Computed values

Q: What does DFT (LDA) give for InGa3P3Sb in P3m1 (+0.8% biaxial strain parallel to (11-20))?
A: The computed band gap is 0.0 eV.